DFT results

According to SevenNet-0 (machine-learned potential), NbW$_2$Mo$_8$ in C2/m (-2.4% biaxial strain in the (010) plane) has an E$_{strain}$ of 12.32 meV per atom and an average in-plane stress (tensile positive) of -4.949 GPa. At the PET-MAD-S 1.6+D3(BJ) (machine-learned potential) level, InGaAlTe$_3$ in Cm (+2.4% biaxial strain in the (001) plane) shows an E$_{strain}$ of 6.273 meV per atom and an average in-plane stress (tensile positive) of 1.179 GPa. At the r2SCAN+D3(BJ) level, tellurantimony (antimony tritelluride) (+3.6% shear strain between [11-20] and [1-100]) shows an E$_{strain}$ of 3.825 meV per atom and a shear stress τ of 1.039 GPa. At the PBEsol level, P$_3$Cl$_{14}$Br in I4/m (-3% uniaxial strain along [110], other dimensions held) shows an E$_{strain}$ of 1.248 meV per atom and a uniaxial stress (tension positive) of -0.425 GPa.